First-principles data

germanium–AlGaAs (Al fraction 0.6875) heterointerface on a (110) GaAs substrate by HSE06 + SOC (remark: this method failed a lab check: barrier for electrons) → barrier height for electrons going from Ge to Al0.6875Ga0.3125As 0.195 eV